Calculated properties

When Cd2MnSeTe2 (Imm2) (-2% biaxial strain in the (001) plane) is calculated with HSE06, the theoretical electronic band gap is 1.4 eV.
When Hf2Ta3V2C7 (R3m) (-1.2% biaxial strain in the (0001) plane) is calculated with GGA-PBE, the electronic DOS in a window of about ±0.4 eV centered on the Fermi energy is 0.342 states/eV per atom.